DFT results

compound, symmetry, case, functional, remark, result
amorphous Si3N4 with 4.3 NH2 and 4.3 NH per nm², -, "reaction [C2F3O2]* + HfCp(NMe2)3 → NMe2* + [C2F3O2]Hf(C5H5)(NMe2)2 (HfCp(NMe2)3 = (cyclopentadienyl)tris(dimethylamido)hafnium) at a full inhibitor layer of CF3COOH (bound by CF3COOH + NH2* → C2O2F3* + NH3; 3.4 per nm²), 1.16 nm² cell, gas at 10 Pa", transition-state theory on r²SCAN+rVV10, not checked against measurements; a higher saddle may lie on the way; its edge-sharing tetrahedra may be unusually reactive; one patch of a glass that a learned potential made; the slab has a lower form; with estimated vibrations, "lg(A/s⁻¹) for the forward reaction of the adsorbed reactant, T = 250 °C 11.0; log10 of the rate constant from the adsorbed state in s⁻¹ at 250 °C -17.1"
amorphous In-Ga-Zn oxide (In:Ga:Zn = 3:1:1), -, "O atom (bonded to 2 In and 1 Ga; 3.00 Å from the defect) at an O vacancy holding one H (charge -1; as H on metal; the missing O was bonded to 3 In; nearest metals In at 1.8 Å, In at 1.9 Å, In at 2.1 Å, Ga at 3.5 Å and In at 3.7 Å)", DFT (r2SCAN), "not checked against measurements; a learned potential made the glass; it may ionize in a larger cell; metals trap two of the electrons, and in HSE06 such forms are almost never as stable as charge +1; without the cell's charged background, about 0.2 eV higher per unit of positive charge; with the core hole its sign may differ", "ΔE_B(O 1s, initial state) with respect to the pristine-film O average 0.29 eV; initial-state O 1s core-level binding energy shift relative to the same atom in the defect-free structure 0.06 eV"
nitrided SiO₂ on the 4H-SiC{0001} faces, -, C atom (bonded to 4 Si at 1.88 to 1.93 Å; 0.7 Å into the 4H-SiC from the interface at the C face (000-1) of 4H-SiC) in a stack, HSE06 ΔSCF, atoms' shifts narrowly missed their lab check; one small model of the interface, C 1s core-level shift with respect to the mean binding energy in the 4H-SiC interior 0.69 eV
clean (110) surface of molybdenum, -, "reaction InCp → In* + C5H5* (InCp = (cyclopentadienyl)indium), 1.12 nm² slab cell, gas phase at 10 Pa", transition-state theory on rev-vdW-DF2//r²SCAN+rVV10, this method missed its lab check on sticking probabilities; a higher saddle may lie on the way; the adsorbed molecule has a nearly broken bond, k_B T² d ln k/dT for the reaction from the adsorbed state at 250 °C 0.06 eV; log10 of the rate constant from the adsorbed state in s⁻¹ at 250 °C 12.2
Al(CH3)3 adsorbed on the bare Cu₂O(111) surface, -, "adsorbed without dissociation, 0.81/nm²", r²SCAN+rVV10, "at best metastable, as a reacted form is lower in r2SCAN+rVV10", "min. d(Al–Cu), adsorbate Al to surface Cu 2.66 Å; min. d(C–Cu), adsorbate C to surface Cu 1.94 Å; min. d(Al–O), adsorbate Al to surface O 1.86 Å; largest adsorption-induced change in Al-C bond length 0.308 Å; largest adsorption-induced change in C-H bond length 0.010 Å"
zinc-blende SiGe, F-43m, "Fe on Si's site, an ordered alloy, net spin 5 μB at charge -1 and 4 μB at charge -2", DD-r²SCAN, -, ΔQ (-1/-2) 0.81 amu^½ Å; largest single-atom relaxation between charge states -1 and -2 0.03 Å
Ca1 Co2 Si2, #139, geometry optimized at the r²SCAN level, HSE06 + Boltzmann transport with a constant mean free path, not checked against measurements, "three-axis average of the transverse orbital MR at a field-mean free path product of 100 T nm 0.32 %; three-axis average of the transverse orbital MR at a field-mean free path product of 1000 T nm 12 %; relative resistivity change from orbital motion in a longitudinal magnetic field, averaged over three axes at Bℓ = 100 T nm 0.11 %; relative resistivity change from orbital motion in a longitudinal magnetic field, averaged over three axes at Bℓ = 1000 T nm 5.3 %"
m-HfO₂, -, "Te on the O site (Te_O), lowest-energy structure taken separately for each charge", DFT (r2SCAN), not checked against measurements, "defect relaxation volume in charge state +2 at E_F = E_VBM 14.5 Å³; ΔV_rel (q = +2, E_F = E_C) 16.2 Å³; strain derivative of the defect formation energy, dE_f/dε, for biaxial tension in the (001) plane, q = +2, E_F at the VBM -381 meV/%; strain sensitivity of the charged-state formation energy at the VBM, q = +2, uniaxial tensile stress along [100], signed per unit tensile strain -74 meV/%"
W on Ta's site in amorphous Ta2N, -, mean over sites, PBEsol on r²SCAN geometries, not checked against measurements; a learned potential made the glass, E_sub with μ_W and μ_Ta set to the bulk elements 1.03 eV
tetragonal (P42/nmc) ZrO2 with Nb on 12.5% of the cation sites and compensating vacancies on 3.12% of the cation sites, -, "stress-free, one quasi-random Zr27Nb4O64 cell", DFT-PBEsol, not checked against measurements, shortest edge length of the pseudo-cubic unit cell 5.050 Å; median of the three pseudocubic lattice parameters 5.064 Å; longest pseudocubic axis 5.207 Å
non-crystalline InGaZnO₄ formed by cooling at 270 kelvin per picosecond, -, "Zn atom (bonded to 5 O; 2.80 Å from the defect) at interstitial H (charge +1; as a hydroxyl; nearest metals Ga at 2.5 Å, Ga at 2.6 Å, Ga at 2.7 Å, In at 2.8 Å and Zn at 2.8 Å)", HSE06 on r²SCAN geometries, such values missed their lab check; a learned potential made the glass, ⁶⁷Zn quadrupole coupling constant (C_Q) 18.0 MHz
free pair of neutral iron and rubidium atoms, -, "lowest state found, E(AB) − E(A) − E(B)", scalar-relativistic LDA, not checked against measurements, pair interaction energy at an interatomic distance of 0.25 Å 9872.7 eV; pair interaction energy at an interatomic distance of 0.3 Å 6536.5 eV; pair interaction energy at an interatomic distance of 0.35 Å 4353.2 eV; pair interaction energy at an interatomic distance of 0.4 Å 2985.4 eV; pair interaction energy at an interatomic distance of 0.45 Å 2130.8 eV; pair interaction energy at an interatomic distance of 0.5 Å 1563.2 eV
corundum-type Ga₂O₃, -, "Ti on the Ga site (Ti_Ga), 1×10²⁰ cm⁻³ of defects in the +1 charge state, neglecting phonon-carrier scattering", PBEsol (partly with r²SCAN force constants) + T-matrix and Boltzmann transport, the same calculation in r2SCAN missed its lab check on dopants that give free carriers; the defect's scattering is probably a little low, mean inverse phonon lifetime at 1.5 THz from defect-induced force-constant changes alone 0.27 ns⁻¹; mean inverse phonon lifetime at 2 THz from defect-induced force-constant changes alone 1.2 ns⁻¹; mean inverse phonon lifetime at 3 THz from defect-induced force-constant changes alone 16 ns⁻¹; mean inverse phonon lifetime at 4 THz from defect-induced force-constant changes alone 39 ns⁻¹; mean inverse phonon lifetime at 6 THz from defect-induced force-constant changes alone 31 ns⁻¹; mean inverse phonon lifetime at 8 THz from defect-induced force-constant changes alone 81 ns⁻¹
gaseous HfF4(NMe3)⁺, -, "doublet, in loosely held pieces, cation of: tetrafluoro(trimethylamine)hafnium", ωB97X-D3(BJ), -, zero-point energy correction 3.492 eV
"aqueous conversion of H2P2O7²⁻ (singlet, protonated at phosphoryl O ×2) to H2P2O7²⁻ (singlet, closed by a hydrogen bond from an acidic OH to another of its oxygens, protonated at phosphoryl O ×2)", -, "ligand, in any protonation state: pyrophosphate", PBE0-D3(BJ)/SMD//B3LYP-D4 with no outer waters, not checked against measurements, "standard Gibbs energy change (ΔG°, 25 °C) -14.8 kJ mol⁻¹"
surface reaction CuI(ads) + Si(ads) → Cu(ads) + SiI(ads) on Cu(111), -, -, r²SCAN+rVV10//rev-vdW-DF2, "the same calculation in rev-vdW-DF2 missed its lab check; only an estimate, as no saddle converged; the top lies below the separated reactants or products", transition-state energy relative to the separately adsorbed reactants 0.30 eV